KNa$_2$VO$_4$ (space group I-42m), at 5 GPa by DFT-HSE06 => calculated band-gap energy 5.72 eV
NbSb (space group P2$_1$3) by DFT-HSE06 => calculated band-gap energy 0.00 eV